compound; symmetry; case; theory; DOS near E_F (about ±0.2 eV) [states/eV per atom]; strain energy [meV per atom]; mean in-plane stress σ_∥ (positive = tensile) [GPa]
Sr₂Ti₂Sb₂OF₂; I4/mmm; +2% isotropic strain within the (001) plane; r²SCAN; 0.421; 7.731; 3.118